Within r²SCAN with HSE06 band edges, a substitutional C impurity at the O site (C_O) in Sc6TeO12 (R-3, No. 148) (site 18f at 0.03 0.19 0.88, in the growth that favours it most) is found to have a defect formation energy ΔH_D,q (q = +3, E_F = E_V) of -1.62 eV.